Q: What does LDA give for the (001) surface of orthorhombic PtSi (8.9 Å thick film)?
A: The workfunction is 5.02 eV.
As measured, PtSi (Pnma) has a work function of 5.4 eV (300 K).

Q: What does vdW-DF-C09 give for the (110) surface of LaY2Cu (P4/mmm) (4.9 Å thick film)?
A: The workfunction is 2.21 eV.

Q: What does r²SCAN give for the (010) surface of Sc2Pt2Ga3Al (Cm) (4.2 Å thick film)?
A: The workfunction is 4.33 eV.

Q: What does HSE03 give for the (100) surface of TaMnPt2 (I4/mmm) (7.7 Å film)?
A: The workfunction is 4.58 eV.

Task: estimate the LDA result for the (001) surface of Ni8Sn2Sb (Immm) (5.5 Å thick film).
Answer: workfunction 4.76 eV

Q: What does MS1 give for the (110) surface of SrN (C2/m) (9.0 Å thick film)?
A: The workfunction is 2.19 eV.

Q: What does HSE06 give for a (001) film of TaMoB (about 8 Å thick (on the ordered crystal's own axes), with W for the outermost Mo)?
A: The workfunction is 3.81 eV.

Q: What does MS1 give for the (100) surface of Ti2ZnSn (I4/mmm) (8.0 Å film)?
A: The workfunction is 4.04 eV.

Q: What does r²SCAN give for a (100)-oriented film of Fe7Ni3 (~13 Å thick ({110} of the parent cubic lattice))?
A: The workfunction is 4.11 eV.

Q: What does r²SCAN give for the (110) surface of Ti3VFe4 (P4/mmm) (8.2 Å thick film) (remark: doubtful)?
A: The workfunction is 4.45 eV.

Task: estimate the r²SCAN result for the (11-20) surface of Ta7Mo (R-3m) (6.9 Å thick film).
Answer: workfunction 4.82 eV

Task: estimate the r²SCAN result for the (001) surface of Ni3Cu4 (C2/m) (5.2 Å thick film).
Answer: workfunction 4.39 eV

Q: What does TASK give for the (001) surface of VW2Si6 (C222) (12.9 Å thick film)?
A: The workfunction is 3.92 eV.

Q: What does r²SCAN give for the (010) surface of AuAg4Al (Cmmm) (12.5 Å film) (remark: doubtful: the k-mesh, or the interpolation on it, may be too coarse)?
A: The workfunction is 4.32 eV.

Q: What does PBEsol give for the (10-11) surface of AlB2 (P6/mmm) (18.3 Å thick film)?
A: The workfunction is 4.41 eV.

Task: estimate the rev-vdW-DF2 result for a (110)-oriented film of Sr2Ir (t ≈ 8 Å, outermost Ir atoms replaced with Co).
Answer: workfunction 2.94 eV